First-principles data

Calculations on the etch step *ZnBr + HBr(g) → *ZnBr-Br + H (on 1 O) (HBr splitting its H-Br bond; once the site has reacted with 1 HBr) on amorphous InGaZnO₄ with no adsorbates or capping groups (at a site with one Zn that starts bonded to O at 1.95, O at 2.03, O at 2.04 and Br at 2.41 Å, 1.16 nm² cell) with r2SCAN+rVV10 (remark: one patch of a glass that a learned potential made) yield a length of the new Zn-Br bond in the product of 2.35 Å.
Calculations on the etch step *Zn + *OH + HBr(g) → *Zn-Br + H2O(g) (HBr turning OH into H2O) on hydroxylated wurtzite ZnO(0001), with 5.6 bridging OH per nm² (1.08 nm² cell) with r2SCAN+rVV10 (remark: the polar slab has an unscreened field) yield a length of the new Zn-Br bond in the product of 2.59 Å.